DFT results

CaF2 in Pnma / HSE06@PBE / calculated E$_{gap}$ 9.96 eV [lab value: CaF2 (Fm-3m): band gap = 12.0 eV (approximate value)]
ordered ZnCl$_{1.5}$Br$_{0.5}$ in P3m1 / GW (G0W0 from PBE) / calculated E$_{gap}$ 4.93 eV